First-principles data

Calculations on AgSbSe2 (space group R-3m) with r²SCAN yield a calculated density of 6.75 g/cm³, a formation energy with respect to competing phases of 31 meV atom⁻¹ and an atomization energy per atom of 2.83 eV per atom. Measurements on it find a density of 6.6 g/cm³ (rhombohedral).